When the (110) face of rhodium with one zirconium atom incorporated substitutionally in its first atomic layer is calculated with r2SCAN+rVV10 on rescaled rev-vdW-DF2 geometries (remark: the same calculation in rev-vdW-DF2 missed its lab check on pure metals), the reaction energy ΔE for host + Zr(s) → Zr-substituted host + Rh(s) is -2.99 eV and the ΔE_seg (this site minus the equivalent site at 5.2 Å depth) is -0.66 eV.

When Si/Ti-terminated TiSi(210) with one Si atom 3.4 Å below the surface replaced by Ge (axes labelled so that b < c < a) is calculated with r2SCAN+rVV10 on rescaled rev-vdW-DF2 geometries (remark: the same calculation in rev-vdW-DF2 missed its lab check on pure metals), the reaction energy ΔE for host + Ge(s) → Ge-substituted host + Si(s) is 0.38 eV and the ΔE_seg (this site minus the equivalent site at 5.0 Å depth) is 0.03 eV.

When Sn_Mo defect at a depth of 4.6 Å in Mo/Si-terminated tetragonal MoSi2(110) is calculated with rev-vdW-DF2 (remark: this method missed its lab check on pure metals), the substitutional defect formation energy with chemical potentials from solid α-Sn and solid Mo is 5.44 eV.

When one Rh atom filling a single Si vacancy in the uppermost plane of the Ni/Si-terminated NiSi (010) facet (b < a < c setting) is calculated with RPBE on rescaled rev-vdW-DF2 geometries (remark: the same calculation in rev-vdW-DF2 missed its lab check on pure metals), the reaction energy ΔE for host + Rh(s) → Rh-substituted host + Si(s) is 0.78 eV and the ΔE_seg (this site minus the equivalent site at 5.0 Å depth) is -0.96 eV.

We ran RPBE on rescaled rev-vdW-DF2 geometries on substitutional Mg replacing one N atom at a depth of 0.8 Å beneath the N-terminated ε-TaN(10-11) surface (off-site relaxation of Mg) (remark: the same calculation in rev-vdW-DF2 missed its lab check on pure metals) and found that its substitution energy of Mg for N, Mg from solid Mg, N returned to gaseous NH3 minus 3/2 H2 is 0.96 eV.

We ran rev-vdW-DF2 on Si/Ti-terminated Ti5Si3(0001) with one Si atom 5.1 Å below the surface replaced by Hf (remark: this method missed its lab check on pure metals) and found that its reaction energy ΔE for host + Hf(s) → Hf-substituted host + Si(s) is 3.75 eV.

We ran r2SCAN+rVV10 on rescaled rev-vdW-DF2 geometries on Nb-doped Ru(0001) (one substitutional dopant, site 2.1 Å below the surface) (remark: the same calculation in rev-vdW-DF2 missed its lab check on pure metals) and found that its reaction energy ΔE for host + Nb(s) → Nb-substituted host + Ru(s) is -1.06 eV and its ΔE_seg (this site minus the equivalent site at 4.2 Å depth) is -0.53 eV.

We ran rev-vdW-DF2 on Hf in place of one Si atom 0.3 Å below the Si-terminated C49-TiSi2(021) surface (axes a < c < b) (remark: this method missed its lab check on pure metals; the real surface would probably be partly covered by its own adatoms) and found that its reaction energy ΔE for host + Hf(s) → Hf-substituted host + Si(s) is 0.82 eV and its ΔE_seg (this site minus the equivalent site at 5.1 Å depth) is -1.07 eV.